Simulation summary

When oxygen vacancy (V_O) in amorphous indium gallium oxide with In:Ga = 3:1 (mean over 5 sites with 4 In around the O site, Fermi level at the conduction band minimum, against ½O2) is calculated with HSE06 (remark: a learned potential made the glass; not checked against measurements), the energy required to form the defect in charge state +2 is 2.26 eV.
We ran rev-vdW-DF2 on SiHCH3 adsorbed on the Si-terminated NbSi2(10-12) surface (remark: this method missed its lab check) and found that its formation energy E_f with respect to gaseous CH4, SiH4 and H2 is -0.75 eV.
We ran RPBE//rev-vdW-DF2 on atomic Ni adsorbed on Al/Ni-terminated NiAl(110) precovered with 6.4 O per nm² (surface cell area 0.94 nm²) (remark: the same calculation in rev-vdW-DF2 missed its lab check on clean surfaces; the search may have missed a lower arrangement of the layer) and found that its formation energy relative to Ni(s) is 0.92 eV and its ΔΔE_ads vs. clean surface (positive = weaker binding) is 0.06 eV.
When N on O's site in amorphous In-Ga-Zn oxide (In:Ga:Zn = 1:1:2) (mean over sites, Fermi level at the conduction band minimum, against ½N2 and ½O2) is calculated with HSE06 (remark: a learned potential made the glass; not checked against measurements, and a related check on crystals missed), the energy required to form the defect in charge state +1 is 5.72 eV and the energy required to form the defect in charge state -1 is 3.63 eV.
When Ni(CH2CHCH2)Cp adsorbed on Ni-terminated δ-Ni2Si(100) (axes b < a < c) is calculated with rev-vdW-DF2 (remark: this method missed its lab check), the formation energy (against Ni(CH2CHCH2)Cp(g)) is -3.25 eV and the formation energy with Ni(s), CH4(g) and H2(g) as reference states is 6.55 eV.
We ran RPBE//rev-vdW-DF2 on CHC adsorbed on the Al-terminated Al3Ti(110) surface (remark: the same calculation in rev-vdW-DF2 missed its lab check) and found that its formation energy relative to CH4(g) and H2(g) is 3.69 eV.
We ran HSE06 on O_i near the a-SiO2/a-InGaZnO4 interface (3.0 Å into the amorphous InGaZnO4 from interface 2, bonded to 1 In + 1 O at charge +1, bonded to 3 In at charge -2, Fermi level at the VBM of amorphous InGaZnO4, against O2 molecules) (remark: one site in one model; includes a wider rearrangement of the stack; not checked against measurements) and found that its formation energy of the +1 charge state is -0.95 eV and its formation energy of the 0 charge state is 0.51 eV.
We ran r²SCAN+rVV10//rev-vdW-DF2 on cyclo[CH2CH2CH2CH2CH2CH]* on Rh(111) (remark: the same calculation in rev-vdW-DF2 missed its lab check; the slab's lower magnetic state isn't used) and found that its formation energy relative to CH4(g) and H2(g) is 3.97 eV.
We ran DD-PBE0 on O interstitial in amorphous Ga-Zn-O (Ga:Zn = 1:1) (peroxide site, bond lengths at q = 0: O–Zn 1.96 and 1.98 Å on one end, O–Ga 1.91 Å and O–Zn 2.17 Å on the other, EF = EC, μ_O = ½E(O2)) (remark: a learned potential made the glass; not checked against measurements, and a related check on crystals missed; one site in one model) and found that its energy required to form the defect in charge state 0 is 0.94 eV and its energy required to form the defect in charge state -2 is -2.73 eV.
When an interstitial O2 molecule in amorphous In-Ga-Zn oxide (In:Ga:Zn = 1:1:4) (EF at the conduction band minimum, O2 gas reservoir, average for sites adjoining voids) is calculated with HISS (remark: a learned potential made the glass; not checked against measurements, and a related check on crystals missed; without dispersion), the energy required to form the defect in charge state 0 is 0.95 eV, the energy required to form the defect in charge state -1 is -0.36 eV and the energy required to form the defect in charge state -2 is -1.16 eV.
We ran RPBE//rev-vdW-DF2 on SiF on Co/Si-terminated CoSi(100) (remark: the same calculation in rev-vdW-DF2 missed its lab check) and found that its formation energy E_f with respect to gaseous HF, SiH4 and H2 is -1.05 eV.
We ran r²SCAN+rVV10//rev-vdW-DF2 on atomic tantalum adsorbed on Al-terminated Al3Ta(110) (remark: the same calculation in rev-vdW-DF2 missed its lab check) and found that its formation energy relative to Ta(s) is 2.41 eV.
We ran RPBE//rev-vdW-DF2 on Cl-precovered Mo(110) (8.9 Cl per nm²) with adsorbed SiH3SiH2 (surface cell area 1.12 nm²) (remark: the same calculation in rev-vdW-DF2 missed its lab check on clean surfaces; an adsorbed state may be short-lived) and found that its formation energy relative to SiH4(g) and H2(g) is 1.07 eV and its ΔΔE_ads vs. clean surface (positive = weaker binding) is 2.67 eV.
When CoH(PF3) adsorbed on the Co(0001) surface is calculated with r²SCAN+rVV10//rev-vdW-DF2 (remark: the same calculation in rev-vdW-DF2 missed its lab check; a ligand is bound by another atom than usual; some starts fell apart, so it may be short-lived), the E_f (vs. Co(s), HF(g), PH3(g), H2(g)) is -2.57 eV.
When CH2CC adsorbed on the Si-terminated NiSi2(111) surface is calculated with rev-vdW-DF2 (remark: this method missed its lab check), the formation energy relative to CH4(g) and H2(g) is 4.63 eV.
When CH3C(O)NCH adsorbed on Ru(10-15) is calculated with r²SCAN+rVV10//rev-vdW-DF2 (remark: the same calculation in rev-vdW-DF2 missed its lab check), the formation energy w.r.t. CH4(g) + NH3(g) + H2O(g) + H2(g) is 2.72 eV.